compound & symmetry & system & method & result \\
\hline
Fe2PtNi9 & P4/mmm, #123 & - & DFT (PBEsol) & volume 11.0 Å³ per atom \\
MnPt4CoNi3 & Imm2, #44 & (001) in-plane biaxial strain of +2% & DFT (PBEsol) & longest distance from Ni to its first shell of neighbours 2.791 Å; strain normal to the (001) plane -1.523 % \\